compound, theory, remark, thermochemical threshold at 0 K [eV]
"gas-phase electron–PO₂F collision process yielding the PO₂⁺ fragment ion, a neutral F atom and 2 free electrons", ωB97M-V//ωB97X-D3(BJ), not checked against measurements, 15.95
"gas-phase electron–GaF(OH)₂ collision process yielding the Ga(OH)₂⁺ fragment ion, a neutral F atom and 2 free electrons", PBE0-D3(BJ)//ωB97X-D3(BJ), not checked against measurements, 12.97
the gas-phase ion-pair formation e⁻ + AlMe2(NEtMe) → AlMe2⁻ + NEtMe⁺ (rearranged) + e⁻, PBE0-D3(BJ)//ωB97X-D3(BJ), not checked against measurements, 8.32
the gas-phase dissociative ionization e⁻ + SiF4(NHMe2) → SiF4 + HNMe2⁺ + 2 e⁻, PBE0-D3(BJ)//ωB97X-D3(BJ), not checked against measurements, 8.57
the gas-phase dissociative electron attachment e⁻ + Si(CH2SiMe3)Cl3 → SiCl3 + CH2SiMe3⁻, PBE0-D3(BJ)//ωB97X-D3(BJ), not checked against measurements, 3.21
ion-pair production in the gas phase (e + CoF(NH₂) → CoF⁺ + NH₂⁻ + e), B2GP-PLYP-D3(BJ)//ωB97X-D3(BJ), not checked against measurements, 11.50
electron-induced loss of a singly charged chlorine cation from gas-phase SnCl₃(OAc) leaving neutral SnCl₂(OAc) and 2 free electrons, PBE0-D3(BJ)//ωB97X-D3(BJ), not checked against measurements, 16.41
gas-phase dissociative electron attachment e⁻ + MoO2Cl(OtBu) → MoO2Cl + OtBu⁻, r2SCAN-D4//ωB97X-D3(BJ), not checked against measurements, 2.67